PET-MAD-S 1.6 (machine-learned potential) gives ZnCdSn6Te8 (I4/mmm) a Hill shear modulus of 21.15 GPa, an aggregate Young's modulus Y (VRH) of 53.88 GPa, a max. Γ phonon freq. (computed cell) of 123.8 1/cm, a Voigt-Reuss-Hill Poisson ratio ν$_{VRH}$ of 0.274, a polycrystalline P-wave velocity of 3.250 km/s and a shear sound speed (polycrystalline) of 1.814 km/s.
MACE-MPA-0 (machine-learned potential) gives Cu$_2$AlTeSe$_2$ (Cmc2$_1$, no. 36) a Hill shear modulus of 16.47 GPa, an aggregate Young's modulus Y (VRH) of 44.79 GPa, a Voigt-Reuss-Hill Poisson ratio ν$_{VRH}$ of 0.360, a polycrystalline P-wave velocity of 3.847 km/s, a shear sound speed (polycrystalline) of 1.800 km/s and a Debye temperature from elastic wave velocities of 209.3 K.
PET-OMAD-S (machine-learned potential) predicts that Ta$_2$NbP$_3$ (R32, no. 155) has a Hill shear modulus of 108.6 GPa, an aggregate Young's modulus Y (VRH) of 273.9 GPa, an elastic modulus C$_{11}$ of 258.9 GPa, an elastic modulus C$_{12}$ of 115.0 GPa, an elastic modulus C$_{13}$ of 159.6 GPa and an elastic modulus C$_{33}$ of 388.8 GPa.
GGA-PBEsol predicts that Ca4PdN2 (Cmcm) has a Hill shear modulus of 33.70 GPa, an aggregate Young's modulus Y (VRH) of 86.50 GPa and a Voigt-Reuss-Hill Poisson ratio ν$_{VRH}$ of 0.283.
EAM (force field) predicts that Ti$_4$Co$_5$Cu (P4/mmm, no. 123) (remark: doubtful: it relaxed to a cell whose proportions differ from the given one's by over 8%) has a Hill shear modulus of 33.62 GPa, an aggregate Young's modulus Y (VRH) of 93.03 GPa, an elastic modulus C$_{11}$ of 139.4 GPa, an elastic modulus C$_{12}$ of 128.1 GPa, an elastic modulus C$_{13}$ of 130.8 GPa and an elastic modulus C$_{33}$ of 140.0 GPa.
PET-OMAD-S (machine-learned potential) gives Li4ScIn3Te8 (C2/m) a Hill shear modulus of 14.54 GPa, an aggregate Young's modulus Y (VRH) of 38.76 GPa, a max. Γ phonon freq. (computed cell) of 285.0 1/cm, a ΔE$_{mix}$ vs. Pnnm LiScTe$_2$ and Pnnm LiInTe$_2$ of 9.491 meV per atom, a Voigt-Reuss-Hill Poisson ratio ν$_{VRH}$ of 0.333 and a polycrystalline P-wave velocity of 3.190 km/s.
PET-OMAD-S (machine-learned potential) gives RbNbI$_5$Cl (P1, no. 1) a Hill shear modulus of 3.51 GPa, an aggregate Young's modulus Y (VRH) of 9.28 GPa, a max. Γ phonon freq. (computed cell) of 311.5 1/cm, a ΔE$_{mix}$ vs. R$\bar{3}$ RbNbCl$_6$ and R$\bar{3}$ RbNbI$_6$ of 8.386 meV per atom, a Voigt-Reuss-Hill Poisson ratio ν$_{VRH}$ of 0.320 and a polycrystalline P-wave velocity of 1.685 km/s.
PET-OMat-S (machine-learned potential) predicts that RuCo$_3$Cu$_4$Au (Imm2, no. 44) has a Hill shear modulus of 58.94 GPa, an aggregate Young's modulus Y (VRH) of 158.3 GPa, a max. Γ phonon freq. (computed cell) of 241.3 1/cm, a Voigt-Reuss-Hill Poisson ratio ν$_{VRH}$ of 0.343, a polycrystalline P-wave velocity of 4.795 km/s and a shear sound speed (polycrystalline) of 2.345 km/s.
PET-OMat-S (machine-learned potential) gives SnZrBr$_6$ (R$\bar{3}$, no. 148) a Hill shear modulus of 9.39 GPa, an aggregate Young's modulus Y (VRH) of 21.79 GPa, an elastic modulus C$_{11}$ of 20.71 GPa, an elastic modulus C$_{12}$ of 0.01 GPa, an elastic modulus C$_{13}$ of 8.21 GPa and an elastic modulus C$_{33}$ of 27.23 GPa.
PET-OMat-S+D3(BJ) (machine-learned potential) gives CsLaTe$_2$ (R$\bar{3}$m, no. 166) a Hill shear modulus of 14.13 GPa, an aggregate Young's modulus Y (VRH) of 35.95 GPa, an elastic modulus C$_{11}$ of 44.77 GPa, an elastic modulus C$_{12}$ of 13.33 GPa, an elastic modulus C$_{13}$ of 19.11 GPa and an elastic modulus C$_{33}$ of 43.76 GPa.
MACE-MPA-0 (machine-learned potential) gives AgCo$_4$MnTe$_7$Se (R3m, no. 160) a Hill shear modulus of 25.08 GPa, an aggregate Young's modulus Y (VRH) of 66.15 GPa, a max. Γ phonon freq. (computed cell) of 253.5 1/cm, a ΔE$_{mix}$ vs. F$\bar{4}$3m AgCo$_4$MnSe$_8$ and F$\bar{4}$3m AgCo$_4$MnTe$_8$ of -0.520 meV per atom, a Voigt-Reuss-Hill Poisson ratio ν$_{VRH}$ of 0.319 and a polycrystalline P-wave velocity of 3.624 km/s.
PET-MAD-S 1.6+D3(BJ) (machine-learned potential) gives ilmenite-type ZnTiO3 (R-3) a Hill shear modulus of 63.89 GPa, an aggregate Young's modulus Y (VRH) of 172.0 GPa, an elastic modulus C$_{11}$ of 330.8 GPa, an elastic modulus C$_{12}$ of 163.8 GPa, an elastic modulus C$_{13}$ of 112.1 GPa and an elastic modulus C$_{33}$ of 265.3 GPa.
PET-OMat-S (machine-learned potential) gives SrAuZn (Pnma, no. 62) a Hill shear modulus of 16.66 GPa, an aggregate Young's modulus Y (VRH) of 44.54 GPa, a max. Γ phonon freq. (computed cell) of 143.6 1/cm, a Voigt-Reuss-Hill Poisson ratio ν$_{VRH}$ of 0.336, a polycrystalline P-wave velocity of 2.916 km/s and a shear sound speed (polycrystalline) of 1.448 km/s.
GGA-PBEsol predicts that AgIn$_3$Sb$_2$Te$_2$ (P$\bar{4}$m2, no. 115) has a Hill shear modulus of 16.87 GPa, an aggregate Young's modulus Y (VRH) of 44.79 GPa, an elastic modulus C$_{11}$ of 70.21 GPa, an elastic modulus C$_{12}$ of 24.26 GPa and an elastic modulus C$_{13}$ of 36.10 GPa.
PET-OMat-S (machine-learned potential) gives Cr$_2$CuC (Pmmn, no. 59) a Hill shear modulus of 51.30 GPa, an aggregate Young's modulus Y (VRH) of 137.5 GPa, a max. Γ phonon freq. (computed cell) of 688.9 1/cm, a Voigt-Reuss-Hill Poisson ratio ν$_{VRH}$ of 0.340, a polycrystalline P-wave velocity of 5.544 km/s and a shear sound speed (polycrystalline) of 2.727 km/s.
PET-MAD-S 1.6 (machine-learned potential) predicts that HfV$_4$W$_4$ (Imm2, no. 44) has a Hill shear modulus of 68.93 GPa, an aggregate Young's modulus Y (VRH) of 184.1 GPa, a max. Γ phonon freq. (computed cell) of 292.1 1/cm, a ΔE$_{mix}$ vs. I4/mmm Hf$_5$W$_4$ and I4/mmm V$_5$W$_4$ of 19.71 meV per atom, a Voigt-Reuss-Hill Poisson ratio ν$_{VRH}$ of 0.335 and a polycrystalline P-wave velocity of 4.563 km/s.
MEAM (force field) gives Fe$_4$Co$_4$Ni$_5$ (I4/m, no. 87) a Hill shear modulus of 77.74 GPa, an aggregate Young's modulus Y (VRH) of 205.4 GPa, an elastic modulus C$_{11}$ of 273.5 GPa, an elastic modulus C$_{12}$ of 150.9 GPa, an elastic modulus C$_{13}$ of 153.0 GPa and an elastic modulus C$_{33}$ of 262.9 GPa.
PET-OMat-S (machine-learned potential) predicts that Ca2IrZn6 (P-3m1) has a Hill shear modulus of 22.88 GPa, an aggregate Young's modulus Y (VRH) of 61.35 GPa, an elastic modulus C$_{11}$ of 97.31 GPa, an elastic modulus C$_{12}$ of 35.81 GPa, an elastic modulus C$_{13}$ of 55.83 GPa and an elastic modulus C$_{33}$ of 90.34 GPa.
PET-MAD-S 1.6 (machine-learned potential) predicts that Y$_5$Cd (P4/mmm, no. 123) has a Hill shear modulus of 20.17 GPa, an aggregate Young's modulus Y (VRH) of 51.97 GPa, an elastic modulus C$_{11}$ of 64.22 GPa, an elastic modulus C$_{12}$ of 21.90 GPa, an elastic modulus C$_{13}$ of 35.19 GPa and an elastic modulus C$_{33}$ of 54.94 GPa.
MACE-MPA-0 (machine-learned potential) predicts that AgZnCdTlS$_4$ (I$\bar{4}$, no. 82) has a Hill shear modulus of 14.83 GPa, an aggregate Young's modulus Y (VRH) of 40.44 GPa, a max. Γ phonon freq. (computed cell) of 276.3 1/cm, a ΔE$_{mix}$ vs. I$\bar{4}$2m AgCd$_2$TlS$_4$ and I$\bar{4}$2m AgZn$_2$TlS$_4$ of -1.925 meV per atom, a Voigt-Reuss-Hill Poisson ratio ν$_{VRH}$ of 0.364 and a polycrystalline P-wave velocity of 3.646 km/s.
PET-OMAD-S (machine-learned potential) predicts that Y$_6$AsP$_4$Bi (C2/m, no. 12) has a Hill shear modulus of 49.17 GPa, an aggregate Young's modulus Y (VRH) of 123.0 GPa, a max. Γ phonon freq. (computed cell) of 293.3 1/cm, a ΔE$_{mix}$ vs. C2/m Y$_6$As$_5$Bi and C2/m Y$_6$P$_5$Bi of 2.543 meV per atom, a Voigt-Reuss-Hill Poisson ratio ν$_{VRH}$ of 0.251 and a polycrystalline P-wave velocity of 5.178 km/s.
GGA-PBEsol predicts that TiFe$_2$Si (Fm$\bar{3}$m, no. 225) has a Hill shear modulus of 158.6 GPa, an aggregate Young's modulus Y (VRH) of 393.0 GPa, an elastic modulus C$_{11}$ of 478.1 GPa, an elastic modulus C$_{12}$ of 137.2 GPa, an elastic modulus C$_{44}$ of 151.2 GPa and a Voigt-Reuss-Hill Poisson ratio ν$_{VRH}$ of 0.239.
GGA-PBEsol gives Zn$_6$S$_5$Se (C222, no. 21) a Hill shear modulus of 33.60 GPa, an aggregate Young's modulus Y (VRH) of 87.91 GPa, a Voigt-Reuss-Hill Poisson ratio ν$_{VRH}$ of 0.308, a polycrystalline P-wave velocity of 5.227 km/s, a shear sound speed (polycrystalline) of 2.752 km/s and a Debye temperature from elastic wave velocities of 339.2 K.
MACE-MPA-0 (machine-learned potential) predicts that HfTiAu10Zn8 (I4/mmm) has a Hill shear modulus of 23.51 GPa, an aggregate Young's modulus Y (VRH) of 66.14 GPa, a max. Γ phonon freq. (computed cell) of 170.0 1/cm, a ΔE$_{mix}$ vs. P4/mmm HfAu$_5$Zn$_4$ and P4/mmm TiAu$_5$Zn$_4$ of 0.953 meV per atom, a Voigt-Reuss-Hill Poisson ratio ν$_{VRH}$ of 0.407 and a polycrystalline P-wave velocity of 3.321 km/s.